Computed values

Calculations on Al1 Pt1 Ti1 (space group P6<sub>3</sub>/mmc) (+2.4% uniaxial strain along [11-20]) with DFT-r2SCAN yield a mean transverse strain ε<sub>trans</sub> of -0.745 %.
With DFT-PBEsol, we obtain for Au2 H1 P1 S4 (space group P1) (+1% biaxial strain in the (001) plane) (remark: without LO-TO splitting) a highest Γ-point phonon frequency of 2470 1/cm.
Calculations on ordered Ac<sub>2</sub>Se<sub>1.5</sub>S<sub>0.5</sub>Te (space group Cm) with DFT-r2SCAN yield a volume of 35.5 Å³/atom.
Calculations on Ir3 Na3 S5 Se1 (space group Cm) with r2SCAN+SOC yield a volume of 18.2 Å³/atom.
With r2SCAN+rVV10, we obtain for As1 Nb1 O4 (space group I4<sub>1</sub>/a) a volume of 11.1 Å³/atom.
Calculations on Ca1 Hg1 (space group Cmcm) with r2SCAN+SOC yield a DOS near E<sub>F</sub> (about ±0.2 eV) of 0.725 states/eV per atom and a mean Fermi speed of 3.623 10⁵ m/s.
Experimentally, CaWO4 (I41/a) has a formation enthalpy of -1645.2 kJ/mol (single crystal, 298 K). With DFT-r2SCAN, we obtain for scheelite-type CaWO<sub>4</sub> a ΔH<sub>f</sub> of -2.88 eV per atom.
Calculations on ordered Hf<sub>0.5</sub>Zr<sub>0.5</sub>TiAs (space group I4mm) (at 5 GPa) with DFT-r2SCAN yield a DOS near E<sub>F</sub> (about ±0.2 eV) of 0.452 states/eV per atom.
Calculations on Al3 B1 P4 (space group R3m) with DFT-HSE06 yield a volume of 18.3 Å³/atom.
With DFT-PBEsol, we obtain for hexagonal InGaO<sub>3</sub> (space group P6<sub>3</sub>/mmc) (+0.75% shear strain between [0001] and [11-20]) a lowest q = 0 optical phonon frequency ν<sub>opt</sub> (minus sign if imaginary) of 82.78 1/cm, an average high-frequency dielectric constant of 4.606 and a long-wavelength index of refraction (isotropic average) of 2.146.
With DFT-HSE06, we obtain for SrCuAsF (space group P4/nmm) (+2.25% shear strain between [100] and [001]) a calculated E<sub>gap</sub> of 0.00 eV.
With DFT-PBEsol, we obtain for Al5C3N (space group P63mc) (+2% biaxial strain in the (0001) plane) a static relative permittivity of 16.5.